| formula | space group | method | formation enthalpy [eV/atom] | experiment |
|---|---|---|---|---|
| AcScO3 | R-3c | r2SCANh | -3.85 | - |
| Mg2CdV2O8 | P21/c | DFT (r2SCAN) | -2.54 | - |
| SnGeO4 | Cmmm, no. 65 | r2SCAN+rVV10 | -1.88 | - |
| BeO | Pnma | r2SCAN+rVV10 | -2.97 | BeO (wurtzite, P63mc): formation enthalpy = -609.6 kJ/mol (298 K) |
| KZnInAs2 | Pnma, no. 62 | HSE06+D3 | -0.47 | - |
| NaCu2AsS4 | Pmn21, no. 31 | DFT (r2SCAN) | -0.47 | - |
| NaInSn2Sb4 | I-4, no. 82 | DFT (r2SCAN) | -0.09 | - |
| Sc7TiN8 | Fm-3m | DFT (r2SCAN) | -2.16 | - |
| MgS2 | Pa-3 | DFT (r2SCAN) | -1.11 | - |
| Fe2IrAu5 | P4/mmm, no. 123 | DFT (r2SCAN) | -0.03 | - |
| Sr8Zr3TiGe4O24 | Pm-3m, no. 221 | PBE0 | -2.87 | - |
| Y2AgInTe4 | R3m, no. 160 | r2SCAN+rVV10 | -1.09 | - |
| K2BiNi2V3O12 | I41/acd | r2SCAN+U | -2.06 | - |
| InRhTeO6 | P42nm, no. 102 | hybrid DFT (HSE06) | -1.14 | - |
| Ga3GeSbSiSe3 | P21, no. 4 | r2SCANh | -0.41 | - |
| chalcopyrite InAlAs2 | I-42d, no. 122 | r2SCANh | -0.54 | - |
| KWO3 | Pm-3m, no. 221 | DFT (r2SCAN) | -2.33 | - |
| SrPo4Te3 | P3121 | r2SCAN+rVV10 | -0.49 | - |
| SbS2 | P-3m1, no. 164 | rev-vdW-DF2 | -0.14 | - |
| AgCuSnTe3 | P21/m, no. 11 | r2SCAN+rVV10 | -0.08 | - |
| SrBeI4 | Pnna | r2SCAN+rVV10 | -1.28 | - |
| Be11Si7O22N2 | P1, no. 1 | DFT (r2SCAN) | -2.84 | - |
| MgW6O12 | R-3, no. 148 | r2SCANh | -2.09 | - |
| K2LiVO4 | Pbca | DFT (r2SCAN) | -2.40 | - |